Al3InO6 (Cm), on the lattice of InGa3O6 by PBEsol (remark: doubtful) → orientationally averaged effective hole mass (harmonic average) 1.013 m₀
TiWSe4 (P-6m2) by GFN1-xTB (tight binding) (remark: doubtful: it relaxed to a cell whose proportions differ from the given one's by over 8%) → density of electronic states g(E) within roughly 0.2 eV on either side of the Fermi level 0.796 states/eV per atom
Al4ScBN6 (P3m1) by HSE06 → calculated smallest direct gap 3.614 eV
Zr3ScN (Pm-3m), at 1.5 GPa by PBEsol → unit-cell parameter a 4.494 Å, density 6.087 g/cm³, mean nearest-neighbor separation 2.433 Å, Zr-site bond length averaged over the 2 nearest neighbours 2.247 Å
InSc2N3 (I4/mmm) by PBE → VRH shear modulus G 122.3 GPa, Hill-averaged Young's modulus 300.3 GPa, single-crystal elastic constant C11 372.6 GPa, single-crystal elastic constant C12 69.67 GPa, single-crystal elastic constant C13 116.7 GPa
Ba3LaPb2 (Immm) by RPBE → density of electronic states g(E) within roughly 0.2 eV on either side of the Fermi level 0.978 states/eV per atom
ScBN2 (Cm) by PBE → density 2.995 g/cm³, mean nearest-neighbor separation 1.572 Å, unit-cell parameter a 10.01 Å, unit cell dimension b 3.077 Å, c lattice constant 7.483 Å, angle β between the conventional lattice vectors a and c 126.2 deg
HfSiC2 (P6_3mc), +1.5% biaxial strain in the (10-10) plane, other dimensions held by PBE+SOC → total energy per atom referenced to zero strain 7.030 meV/atom, mean in-plane stress (negative in compression) 5.479 GPa